Computed values

Task: estimate the r2SCAN meta-GGA result for Ti2TaB4 (space group Immm, No. 71).
Answer: volume 9.9 Å³/atom

Task: estimate the r2SCAN meta-GGA result for Zr2CrNiIr2Al2 (space group P-4m2, No. 115).
Answer: electrons per atom (filled shells, Ir 5d) 8.0, band centre from the Fermi level (filled shells, Ir 5d) -3.44 eV, electrons per atom (filled shells, Al 3p) 2.4 and band centre from the Fermi level (filled shells, Al 3p) -3.60 eV